Compound	Symmetry	Case	Theory	D(E) averaged from about 0.2 eV below to about 0.2 eV above EF [states/eV per atom]
Au5Ag2Cu	I4/mmm	(100) surface, 8.0 Å film	DFT-PBEsol	0.317
GaInYN3	-	(100)-oriented film, about 11 Å thick (on the ordered crystal's own axes), with As for the outermost N	AM05	0.095